When GaPt2MgCa in #119 is calculated with r²SCAN, the Re εr at 633 nm wavelength is -5.1 and the absorptive part ε2 of the complex permittivity for 633 nm light is 12.

When Ni4TiZr2Sb4 in #6 is calculated with r²SCAN, the PDOS(EF) of zirconium 4d orbitals per eV per atom of Zr is 0.60, the PDOS(EF) of titanium 3d orbitals per eV per atom of Ti is 0.79, the PDOS(EF) of nickel 3d orbitals per eV per atom of Ni is 0.37, the PDOS(EF) of antimony 5s orbitals per eV per atom of Sb is 0.011 and the PDOS(EF) of antimony 5p orbitals per eV per atom of Sb is 0.15.